Calculated properties

Compound, Symmetry, Case, Functional, Remark, Result
LiZn2AlSe4, I-42m, "temperature: 300, mass of: Al, mass: 112.0", "Boltzmann equation in r2SCAN, with Al's mass set to 112", -, "orientation-averaged phonon thermal conductivity at 300 K from the Boltzmann transport equation using r²SCAN and a modified mass for one element 10.96 W/(m K); lattice thermal conductivity along the most conductive direction at 300 K (BTE, r2SCAN, atomic mass of one element changed) 11.95 W/(m K); κ_lat along the lowest-conductivity axis (T = 300 K, BTE, r²SCAN, mass of one atomic species changed) 10.46 W/(m K); κ_L,max/κ_L,min at 300 K (r²SCAN, BTE, mass of one element modified) 1.14; isotopically pure average lattice thermal conductivity at 300 K (r2SCAN, BTE, one element's mass changed) 11.32 W/(m K); mean relative phonon linewidth at 300 K (BTE, r2SCAN, one element's mass changed) 0.97 %"
SrCa2Lu6O12, P-6, "temperature: 300, mass of: Lu, mass: 88.9", "Boltzmann equation in r2SCAN, with Lu's mass set to 88.9", -, "orientation-averaged phonon thermal conductivity at 300 K from the Boltzmann transport equation using r²SCAN and a modified mass for one element 2.39 W/(m K); isotopically pure average lattice thermal conductivity at 300 K (r2SCAN, BTE, one element's mass changed) 2.40 W/(m K); mean relative phonon linewidth at 300 K (BTE, r2SCAN, one element's mass changed) 4.81 %; wave-like tunneling fraction of the lattice thermal conductivity at 300 K from the Boltzmann transport equation in r2SCAN with the mass of one element altered 26.43 %; 4-phonon to total scattering rate ratio τ_4ph⁻¹/τ_tot⁻¹ for heat-carrying modes with one element's mass rescaled (phonon BTE, r2SCAN, 300 K) 9.5 %; phonon MFP at 50% κ_L accumulation at 300 K from the r2SCAN BTE with the atomic mass of one element modified 3.8 nm"
sodium plumbate, C2/c, "temperature: 300, mass of: Na, mass: 6.9", "Boltzmann equation in r2SCAN, with Na's mass set to 6.9", -, "orientation-averaged phonon thermal conductivity at 300 K from the Boltzmann transport equation using r²SCAN and a modified mass for one element 3.99 W/(m K); lattice thermal conductivity along the most conductive direction at 300 K (BTE, r2SCAN, atomic mass of one element changed) 4.72 W/(m K); κ_lat along the lowest-conductivity axis (T = 300 K, BTE, r²SCAN, mass of one atomic species changed) 3.06 W/(m K); κ_L,max/κ_L,min at 300 K (r²SCAN, BTE, mass of one element modified) 1.54; isotopically pure average lattice thermal conductivity at 300 K (r2SCAN, BTE, one element's mass changed) 3.99 W/(m K); mean relative phonon linewidth at 300 K (BTE, r2SCAN, one element's mass changed) 4.32 %"
orthorhombic zinc tin nitride, Pna21, "temperature: 300, mass of: Sn, mass: 28.1", "Boltzmann equation in r2SCAN, with Sn's mass set to 28.1", -, "orientation-averaged phonon thermal conductivity at 300 K from the Boltzmann transport equation using r²SCAN and a modified mass for one element 35.01 W/(m K); lattice thermal conductivity along the most conductive direction at 300 K (BTE, r2SCAN, atomic mass of one element changed) 37.03 W/(m K); κ_lat along the lowest-conductivity axis (T = 300 K, BTE, r²SCAN, mass of one atomic species changed) 33.73 W/(m K); κ_L,max/κ_L,min at 300 K (r²SCAN, BTE, mass of one element modified) 1.10; isotopically pure average lattice thermal conductivity at 300 K (r2SCAN, BTE, one element's mass changed) 36.79 W/(m K); mean relative phonon linewidth at 300 K (BTE, r2SCAN, one element's mass changed) 0.69 %"
barium metatantalate, Cmcm, "temperature: 300, mass of: Ta, mass: 92.9", "Boltzmann equation in r2SCAN, with Ta's mass set to 92.9", -, "orientation-averaged phonon thermal conductivity at 300 K from the Boltzmann transport equation using r²SCAN and a modified mass for one element 2.75 W/(m K); lattice thermal conductivity along the most conductive direction at 300 K (BTE, r2SCAN, atomic mass of one element changed) 4.83 W/(m K); κ_lat along the lowest-conductivity axis (T = 300 K, BTE, r²SCAN, mass of one atomic species changed) 1.70 W/(m K); κ_L,max/κ_L,min at 300 K (r²SCAN, BTE, mass of one element modified) 2.85; isotopically pure average lattice thermal conductivity at 300 K (r2SCAN, BTE, one element's mass changed) 2.76 W/(m K); mean relative phonon linewidth at 300 K (BTE, r2SCAN, one element's mass changed) 3.63 %"
Zn2AsN3, Cmc21, "temperature: 300, mass of: As, mass: 31.0", "Boltzmann equation in r2SCAN, with As's mass set to 31", -, "orientation-averaged phonon thermal conductivity at 300 K from the Boltzmann transport equation using r²SCAN and a modified mass for one element 34.57 W/(m K); lattice thermal conductivity along the most conductive direction at 300 K (BTE, r2SCAN, atomic mass of one element changed) 37.20 W/(m K); κ_lat along the lowest-conductivity axis (T = 300 K, BTE, r²SCAN, mass of one atomic species changed) 32.23 W/(m K); κ_L,max/κ_L,min at 300 K (r²SCAN, BTE, mass of one element modified) 1.15; isotopically pure average lattice thermal conductivity at 300 K (r2SCAN, BTE, one element's mass changed) 36.33 W/(m K); mean relative phonon linewidth at 300 K (BTE, r2SCAN, one element's mass changed) 0.91 %"
wurtzite-derived Zn2PN3, -, "temperature: 300, mass of: Zn, mass: 24.3", "Boltzmann equation in r2SCAN, with Zn's mass set to 24.3", -, "orientation-averaged phonon thermal conductivity at 300 K from the Boltzmann transport equation using r²SCAN and a modified mass for one element 42.26 W/(m K); lattice thermal conductivity along the most conductive direction at 300 K (BTE, r2SCAN, atomic mass of one element changed) 48.17 W/(m K); κ_lat along the lowest-conductivity axis (T = 300 K, BTE, r²SCAN, mass of one atomic species changed) 39.27 W/(m K); κ_L,max/κ_L,min at 300 K (r²SCAN, BTE, mass of one element modified) 1.23; isotopically pure average lattice thermal conductivity at 300 K (r2SCAN, BTE, one element's mass changed) 43.05 W/(m K); mean relative phonon linewidth at 300 K (BTE, r2SCAN, one element's mass changed) 0.85 %"
MnSbO4, P21/c, "temperature: 300, mass of: Sb, mass: 180.9", "Boltzmann equation in r2SCAN, with Sb's mass set to 180.9", without scattering by spins, "orientation-averaged phonon thermal conductivity at 300 K from the Boltzmann transport equation using r²SCAN and a modified mass for one element 15.14 W/(m K); lattice thermal conductivity along the most conductive direction at 300 K (BTE, r2SCAN, atomic mass of one element changed) 16.58 W/(m K); κ_lat along the lowest-conductivity axis (T = 300 K, BTE, r²SCAN, mass of one atomic species changed) 13.64 W/(m K); κ_L,max/κ_L,min at 300 K (r²SCAN, BTE, mass of one element modified) 1.22; isotopically pure average lattice thermal conductivity at 300 K (r2SCAN, BTE, one element's mass changed) 15.21 W/(m K); κ_L along a at 300 K (BTE, r2SCAN, one element's mass modified) 14.26 W/(m K)"
ScAlCO, P63mc, "temperature: 300, mass of: O, mass: 160.0", "Boltzmann equation in r2SCAN, with O's mass set to 160", -, "orientation-averaged phonon thermal conductivity at 300 K from the Boltzmann transport equation using r²SCAN and a modified mass for one element 15.97 W/(m K); lattice thermal conductivity along the most conductive direction at 300 K (BTE, r2SCAN, atomic mass of one element changed) 16.35 W/(m K); κ_lat along the lowest-conductivity axis (T = 300 K, BTE, r²SCAN, mass of one atomic species changed) 15.78 W/(m K); κ_L,max/κ_L,min at 300 K (r²SCAN, BTE, mass of one element modified) 1.04; isotopically pure average lattice thermal conductivity at 300 K (r2SCAN, BTE, one element's mass changed) 16.03 W/(m K); mean relative phonon linewidth at 300 K (BTE, r2SCAN, one element's mass changed) 1.44 %"
Mg4Se3S, Pmm2, "temperature: 300, mass of: Se, mass: 127.6", "Boltzmann equation in r2SCAN+rVV10, with Se's mass set to 127.6", -, "orientation-averaged phonon thermal conductivity at 300 K from the Boltzmann transport equation using r²SCAN and a modified mass for one element 11.76 W/(m K); lattice thermal conductivity along the most conductive direction at 300 K (BTE, r2SCAN, atomic mass of one element changed) 14.44 W/(m K); κ_lat along the lowest-conductivity axis (T = 300 K, BTE, r²SCAN, mass of one atomic species changed) 10.16 W/(m K); κ_L,max/κ_L,min at 300 K (r²SCAN, BTE, mass of one element modified) 1.42; isotopically pure average lattice thermal conductivity at 300 K (r2SCAN, BTE, one element's mass changed) 12.77 W/(m K); mean relative phonon linewidth at 300 K (BTE, r2SCAN, one element's mass changed) 0.69 %"
MgZnTe2, P-4m2, "temperature: 300, mass of: Zn, mass: 112.4", "Boltzmann equation in r2SCAN+rVV10, with Zn's mass set to 112.4", -, "orientation-averaged phonon thermal conductivity at 300 K from the Boltzmann transport equation using r²SCAN and a modified mass for one element 8.09 W/(m K); lattice thermal conductivity along the most conductive direction at 300 K (BTE, r2SCAN, atomic mass of one element changed) 8.64 W/(m K); κ_lat along the lowest-conductivity axis (T = 300 K, BTE, r²SCAN, mass of one atomic species changed) 7.00 W/(m K); κ_L,max/κ_L,min at 300 K (r²SCAN, BTE, mass of one element modified) 1.23; isotopically pure average lattice thermal conductivity at 300 K (r2SCAN, BTE, one element's mass changed) 8.47 W/(m K); mean relative phonon linewidth at 300 K (BTE, r2SCAN, one element's mass changed) 0.90 %"
Ca2Pt3O8, R-3m, "temperature: 300, mass of: Pt, mass: 72.6", "Boltzmann equation in r2SCAN, with Pt's mass set to 72.6", -, "orientation-averaged phonon thermal conductivity at 300 K from the Boltzmann transport equation using r²SCAN and a modified mass for one element 29.09 W/(m K); lattice thermal conductivity along the most conductive direction at 300 K (BTE, r2SCAN, atomic mass of one element changed) 34.21 W/(m K); κ_lat along the lowest-conductivity axis (T = 300 K, BTE, r²SCAN, mass of one atomic species changed) 18.84 W/(m K); κ_L,max/κ_L,min at 300 K (r²SCAN, BTE, mass of one element modified) 1.82; isotopically pure average lattice thermal conductivity at 300 K (r2SCAN, BTE, one element's mass changed) 29.39 W/(m K); mean relative phonon linewidth at 300 K (BTE, r2SCAN, one element's mass changed) 0.63 %"
Mg2HgSeS2, Cmc21, "temperature: 300, mass of: Hg, mass: 112.4", "Boltzmann equation in r2SCAN+rVV10, with Hg's mass set to 112.4", -, "orientation-averaged phonon thermal conductivity at 300 K from the Boltzmann transport equation using r²SCAN and a modified mass for one element 2.17 W/(m K); lattice thermal conductivity along the most conductive direction at 300 K (BTE, r2SCAN, atomic mass of one element changed) 2.77 W/(m K); κ_lat along the lowest-conductivity axis (T = 300 K, BTE, r²SCAN, mass of one atomic species changed) 1.65 W/(m K); κ_L,max/κ_L,min at 300 K (r²SCAN, BTE, mass of one element modified) 1.68; isotopically pure average lattice thermal conductivity at 300 K (r2SCAN, BTE, one element's mass changed) 2.20 W/(m K); mean relative phonon linewidth at 300 K (BTE, r2SCAN, one element's mass changed) 2.67 %"
chalcopyrite CuBSe2, -, "temperature: 300, mass of: B, mass: 40.0", "Boltzmann equation in r2SCAN, with B's mass set to 40", -, "orientation-averaged phonon thermal conductivity at 300 K from the Boltzmann transport equation using r²SCAN and a modified mass for one element 6.93 W/(m K); lattice thermal conductivity along the most conductive direction at 300 K (BTE, r2SCAN, atomic mass of one element changed) 7.73 W/(m K); κ_lat along the lowest-conductivity axis (T = 300 K, BTE, r²SCAN, mass of one atomic species changed) 6.53 W/(m K); κ_L,max/κ_L,min at 300 K (r²SCAN, BTE, mass of one element modified) 1.18; isotopically pure average lattice thermal conductivity at 300 K (r2SCAN, BTE, one element's mass changed) 7.10 W/(m K); mean relative phonon linewidth at 300 K (BTE, r2SCAN, one element's mass changed) 1.40 %"
Sm3GaO6, Cmc21, "temperature: 300, mass of: Sm, mass: 88.9", "Boltzmann equation in r2SCAN, with Sm's mass set to 88.9", -, "orientation-averaged phonon thermal conductivity at 300 K from the Boltzmann transport equation using r²SCAN and a modified mass for one element 5.39 W/(m K); lattice thermal conductivity along the most conductive direction at 300 K (BTE, r2SCAN, atomic mass of one element changed) 6.54 W/(m K); κ_lat along the lowest-conductivity axis (T = 300 K, BTE, r²SCAN, mass of one atomic species changed) 4.34 W/(m K); κ_L,max/κ_L,min at 300 K (r²SCAN, BTE, mass of one element modified) 1.51; isotopically pure average lattice thermal conductivity at 300 K (r2SCAN, BTE, one element's mass changed) 5.42 W/(m K); mean relative phonon linewidth at 300 K (BTE, r2SCAN, one element's mass changed) 1.89 %"
TiSn2O4, P42/mbc, "temperature: 300, grain: 20, mass of: Sn, mass: 300.0", "Boltzmann equation in r2SCAN, with Sn's mass set to 300", -, "orientation-averaged phonon thermal conductivity at 300 K from the Boltzmann transport equation using r²SCAN and a modified mass for one element 3.08 W/(m K); lattice thermal conductivity along the most conductive direction at 300 K (BTE, r2SCAN, atomic mass of one element changed) 5.71 W/(m K); κ_lat along the lowest-conductivity axis (T = 300 K, BTE, r²SCAN, mass of one atomic species changed) 1.77 W/(m K); κ_L,max/κ_L,min at 300 K (r²SCAN, BTE, mass of one element modified) 3.23; isotopically pure average lattice thermal conductivity at 300 K (r2SCAN, BTE, one element's mass changed) 3.12 W/(m K); mean relative phonon linewidth at 300 K (BTE, r2SCAN, one element's mass changed) 5.90 %"